Simulation summary

formula & space group & method & remark & lattice constant c [Å] \\
\hline
BaHfAs$_2$O$_8$ & #164 & r²SCAN & doubtful: two programs disagree under PBEsol & 7.444 \\